Computed values

compound; space group; functional; remark; formation enthalpy [eV per atom]
ordered Sn0.5Ge0.5ZrO4; P-4m2; DFT-PBE; doubtful: it includes the strain energy of another functional's geometry; -2.27
AuNiIn; P6_3/mmc; revPBE; doubtful: it includes the strain energy of another functional's geometry; 0.01